Calculated properties

When boundary diffusion of N in hcp Ru along the (10-12)[1-210] symmetric tilt boundary is calculated with RPBE (remark: the same calculation in r2SCAN missed its lab check), the activation energy for diffusion along [1-210] (including any defect formation energy) is 0.68 eV, the activation energy for diffusion along [10-1-1] (including any defect formation energy) is 1.76 eV, the change in diffusion activation energy from bulk to boundary (direction of lowest activation energy) is -0.20 eV and the activation energy of the triple product sδD_gb minus that of bulk diffusion (easiest direction) is -1.17 eV.